Computed values

When the gas-phase dissociative ionization e⁻ + AlCl2(NEt2) → AlCl(NEt2) + Cl⁺ + 2 e⁻ is calculated with B2GP-PLYP-D3(BJ)//ωB97X-D3(BJ) (remark: not checked against measurements), the thermodynamic threshold energy at 0 K is 17.95 eV.
We ran B2GP-PLYP-D3(BJ)//ωB97X-D3(BJ) on the gas-phase dissociative ionization e⁻ + AlMe(OMe) → AlMe + OCH3⁺ (rearranged) + 2 e⁻ (remark: not checked against measurements) and found that its thermodynamic threshold energy at 0 K is 10.61 eV.
When the gas-phase dissociative electron attachment e⁻ + VOCl2 → VOCl⁻ + Cl is calculated with B2GP-PLYP-D3(BJ)//ωB97X-D3(BJ) (remark: not checked against measurements), the thermodynamic threshold energy at 0 K is 2.62 eV.
We ran B2GP-PLYP-D3(BJ)//ωB97X-D3(BJ) on ICl⁺ formation from gas-phase ICl$_{2}$ (e⁻ + ICl$_{2}$ → ICl⁺ + Cl + 2e⁻) (remark: not checked against measurements) and found that its thermodynamic threshold energy at 0 K is 10.77 eV.
We ran ωB97M-V//ωB97X-D3(BJ) on gas-phase negative ion formation via e⁻ + MgH(NH$_{2}$) → Mg(NH$_{2}$)⁻ + H (remark: not checked against measurements) and found that its thermodynamic threshold energy at 0 K is 2.02 eV.
We ran ωB97M-V//ωB97X-D3(BJ) on the gas-phase dissociative ionization e⁻ + CH2C≡CH → CHCCH + H⁺ + 2 e⁻ (parent molecule: propargyl radical) (remark: not checked against measurements) and found that its thermodynamic threshold energy at 0 K is 17.52 eV.
We ran B2GP-PLYP-D3(BJ)//ωB97X-D3(BJ) on the gas-phase ion-pair formation e⁻ + GeH2(SiH3) → GeH2⁻ + SiH3⁺ + e⁻ (remark: not checked against measurements) and found that its thermodynamic threshold energy at 0 K is 9.11 eV.
When the gas-phase dissociative electron attachment e⁻ + Ti(C5Me5)(OMe)3 → Ti(C5Me5)(OMe)2 + OCH3⁻ is calculated with ωB97M-V//ωB97X-D3(BJ) (remark: not checked against measurements), the thermodynamic threshold energy at 0 K is 2.04 eV.
When the gas-phase dissociative electron attachment e⁻ + AlMe2(NEt2) → AlMe(NEt2)⁻ + CH3 is calculated with B2GP-PLYP-D3(BJ)//ωB97X-D3(BJ) (remark: not checked against measurements), the thermodynamic threshold energy at 0 K is 2.56 eV.
We ran r2SCAN-D4//ωB97X-D3(BJ) on the gas-phase dissociative ionization e⁻ + InH2Me → InH2 + CH3⁺ + 2 e⁻ (remark: not checked against measurements) and found that its thermodynamic threshold energy at 0 K is 12.61 eV.
When the gas-phase dissociative ionization e⁻ + AlMe3(AsH3) → AlMe3⁺ + AsH3 + 2 e⁻ is calculated with ωB97M-V//ωB97X-D3(BJ) (remark: not checked against measurements), the thermodynamic threshold energy at 0 K is 9.19 eV.
We ran CCSD(T)//ωB97X-D3(BJ) on the gas-phase dissociative electron attachment e⁻ + TeHMe → TeMe⁻ + H (remark: not checked against measurements) and found that its thermodynamic threshold energy at 0 K is 1.02 eV.
We ran ωB97M-V//ωB97X-D3(BJ) on the gas-phase dissociative ionization e⁻ + Cu(acac) → Cu + acac⁺ (rearranged) + 2 e⁻ (acac: acetylacetonato) (remark: not checked against measurements) and found that its thermodynamic threshold energy at 0 K is 11.69 eV.
When the electron-impact fragmentation of RuF(CO)$_{2}$ gas into the cation Ru(CO)$_{2}$⁺ and the atomic anion F⁻ is calculated with r2SCAN-D4//ωB97X-D3(BJ) (remark: not checked against measurements), the thermodynamic threshold energy at 0 K is 9.31 eV.
When the gas-phase electron-impact dissociative ionization CHClBr$_{2}$ + e⁻ → H⁺ + CClBr$_{2}$ + 2e⁻ is calculated with r2SCAN-D4//ωB97X-D3(BJ), the thermodynamic threshold energy at 0 K is 17.31 eV.
When the gas-phase ion-pair formation e⁻ + AsH2(NEt2) → AsH(NEt2)⁺ + H⁻ + e⁻ is calculated with PBE0-D3(BJ)//ωB97X-D3(BJ) (remark: not checked against measurements), the thermodynamic threshold energy at 0 K is 8.72 eV.
We ran ωB97M-V//ωB97X-D3(BJ) on the gas-phase dissociative ionization e⁻ + MoO2Cl2(OMe2) → MoO2Cl(OMe2) + Cl⁺ + 2 e⁻ (remark: not checked against measurements) and found that its thermodynamic threshold energy at 0 K is 16.36 eV.
We ran CCSD(T)//ωB97X-D3(BJ) on the gas-phase dissociative ionization e⁻ + NEt3 → CH3CH2N(CH2)CH2CH3 + CH3⁺ + 2 e⁻ (parent molecule: triethylamine) and found that its thermodynamic threshold energy at 0 K is 13.18 eV.
When the gas-phase dissociative ionization e⁻ + HfF4(NMe3) → HfF4 + NMe3⁺ + 2 e⁻ is calculated with ωB97M-V//ωB97X-D3(BJ) (remark: not checked against measurements), the thermodynamic threshold energy at 0 K is 8.97 eV.
We ran ωB97M-V//ωB97X-D3(BJ) on the gas-phase dissociative ionization e⁻ + ZnEt2(NCMe) → ZnEt2 + MeCN⁺ + 2 e⁻ (NCMe: acetonitrile) (remark: not checked against measurements) and found that its thermodynamic threshold energy at 0 K is 12.08 eV.
We ran CCSD(T)//ωB97X-D3(BJ) on the gas-phase dissociative ionization e⁻ + RuMeF2 → RuMeF⁺ + F + 2 e⁻ (remark: not checked against measurements) and found that its thermodynamic threshold energy at 0 K is 13.22 eV.
When the gas-phase dissociative ionization e⁻ + NHSiMe3 → SiMe3 + NH⁺ + 2 e⁻ (parent molecule: trimethylsilylaminyl radical) is calculated with B2GP-PLYP-D3(BJ)//ωB97X-D3(BJ) (remark: not checked against measurements; a ground state's spin is unsure), the thermodynamic threshold energy at 0 K is 17.38 eV.
When dissociative electron attachment to gas-phase AlF(OH) forming OH⁻ and AlF is calculated with B2GP-PLYP-D3(BJ)//ωB97X-D3(BJ) (remark: not checked against measurements), the thermodynamic threshold energy at 0 K is 1.59 eV.
We ran r2SCAN-D4//ωB97X-D3(BJ) on gas-phase ReO⁺ production via e⁻ + ReO(NH$_{2}$) → ReO⁺ + NH$_{2}$ + 2e⁻ (remark: not checked against measurements; a ground state's spin is unsure) and found that its thermodynamic threshold energy at 0 K is 12.62 eV.
We ran B2GP-PLYP-D3(BJ)//ωB97X-D3(BJ) on the gas-phase dissociative electron attachment e⁻ + WF5(OtBu) → WF4(OtBu)⁻ + F (remark: not checked against measurements) and found that its thermodynamic threshold energy at 0 K is 3.51 eV.
We ran PBE0-D3(BJ)//ωB97X-D3(BJ) on the gas-phase dissociative ionization e⁻ + GeMe3(NEt2) → GeMe3 + NEt2⁺ (rearranged) + 2 e⁻ (remark: not checked against measurements) and found that its thermodynamic threshold energy at 0 K is 8.19 eV.
We ran CCSD(T)//ωB97X-D3(BJ) on the gas-phase dissociative ionization e⁻ + Si(OtBu) → Si⁺ + OtBu + 2 e⁻ (remark: not checked against measurements) and found that its thermodynamic threshold energy at 0 K is 12.74 eV.
When the gas-phase dissociative ionization e⁻ + ZrF2(OH)2 → ZrF2(OH) + OH⁺ + 2 e⁻ is calculated with r2SCAN-D4//ωB97X-D3(BJ) (remark: not checked against measurements), the thermodynamic threshold energy at 0 K is 18.35 eV.
We ran ωB97M-V//ωB97X-D3(BJ) on the gas-phase ion-pair formation e⁻ + SnMe4 → SnMe3⁺ + CH3⁻ + e⁻ (remark: not checked against measurements) and found that its thermodynamic threshold energy at 0 K is 9.25 eV.
We ran B2GP-PLYP-D3(BJ)//ωB97X-D3(BJ) on the gas-phase dissociative electron attachment e⁻ + YH(NHMe)2 → Y(NHMe)2⁻ + H (remark: not checked against measurements) and found that its thermodynamic threshold energy at 0 K is 2.20 eV.
We ran B2GP-PLYP-D3(BJ)//ωB97X-D3(BJ) on the gas-phase ion-pair formation e⁻ + PH2(SMe) → PH2⁺ + SMe⁻ + e⁻ (remark: not checked against measurements) and found that its thermodynamic threshold energy at 0 K is 10.71 eV.
When the gas-phase dissociative ionization e⁻ + SiMe(OH) → Si(OH)⁺ + CH3 + 2 e⁻ is calculated with PBE0-D3(BJ)//ωB97X-D3(BJ) (remark: not checked against measurements), the thermodynamic threshold energy at 0 K is 9.84 eV.